{"compound": "TiVRu2N2", "space_group": "Imm2", "method": "r2SCAN+SOC", "density of states N(E) averaged over approximately E_F ± 0.2 eV [states/eV per atom]": 0.609}
{"compound": "BeZnSn2P2As2", "space_group": "P1", "method": "DD-r2SCANH", "calculated energy gap [eV]": 1.5}